Calculated properties

Compound & Space group & Case & Method & Remark & Result & observed \\
\hline
Mn$_{2}$Cr$_{3}$GaS$_{8}$ & R-3m, #166 & $\mathrm{Cr_{S}}^{×}$ (next to 2 Cr, 1 Ga and 1 Mn), 28-atom cell & PBEsol & - & mean radial displacement of the defect's first coordination shell (positive outward) -0.183 Å; displacement d$_{max}$ of the most displaced host atom 1.073 Å & - \\
Mg$_{2}$Zr$_{2}$Ti & I4/mmm, #139 & $\mathrm{V_{Mg}}^{×}$, 65-atom cell, from the pure elements & PBEsol & - & defect formation enthalpy ΔH$_{f}$ 1.4 eV & - \\
chalcopyrite-type zinc germanium phosphide & - & $\mathrm{Pb_{Ge}}$, 10% Pb & HSE06 & - & calculated largest E$_{g}$ near the Fermi energy 1.810 eV; calculated energy gap between occupied and unoccupied states 1.810 eV & undoped ZnGeP2 (chalcopyrite, I-42d): band gap = 2.2 eV (298 K) \\
Nb$_{5}$Se$_{4}$ & I4/m, #87 & $\mathrm{Zn_{Nb}}$ (7-fold site), 1 in 15 & r2SCAN+rVV10 & - & mean density of states in a window of roughly ±0.4 eV centred on E$_{F}$ 0.462 states/eV per atom & - \\
Y8BTe4Se3 & R-3m & S substituting for Te (site 1 of 2), 1 in 8 & r2SCAN & - & a 8.269 Å; length of lattice vector c 20.92 Å; ⟨d$_{NN}$⟩ (dopant site, 6-fold coordination) 3.210 Å; relative variation of the volume per atom -1.415 % & - \\
Sr8BiSb3O2 & Amm2 & - & r2SCAN+D4 & doubtful: it includes the strain energy of another functional's geometry & enthalpy of mixing ΔH$_{mix}$ from the I4/mmm end members Sr$_{4}$Bi$_{2}$O and Sr$_{4}$Sb$_{2}$O -0.482 meV atom⁻¹ & - \\
Tl$_{2}$CdGeS$_{4}$(100) surface & I-42m, #121 & 7.7 Å film & PBEsol & - & valence band maximum below the vacuum level 6.0 eV & - \\
SnZnHg$_{2}$S$_{4}$ & P-42m, #111 & - & HSE06 & doubtful: the cell and its end members may not have kept one structure & enthalpy of mixing ΔH$_{mix}$ from the P-43m end members SnHg$_{3}$S$_{4}$ and SnZn$_{3}$S$_{4}$ -3.335 meV atom⁻¹ & - \\
Ca$_{2}$AgGa$_{3}$Al$_{4}$ & C222, #21 & $\mathrm{Hg_{Ga}}$ (4-fold site), 1 in 9 & LDA & doubtful: it includes the strain energy of another functional's geometry & substitution energy 0.1 eV & - \\
Ga$_{2}$Al$_{3}$N$_{5}$(001) surface & C2/m, #12 & 9.2 Å film & PET-OMat-S (machine-learned potential) & - & surface energy σ 1.8 J/m² & - \\
Pb$_{4}$Hf$_{2}$Ti$_{2}$SeO$_{11}$ & P1, #1 & far pair & optB86b-vdW & - & calculated largest E$_{g}$ near the Fermi energy 2.543 eV; calculated energy gap between occupied and unoccupied states 2.543 eV & - \\
Ba$_{2}$MgS$_{2}$I$_{2}$(100) surface & I4/mmm, #139 & 9.9 Å film & WC & - & valence band maximum below the vacuum level 4.8 eV & - \\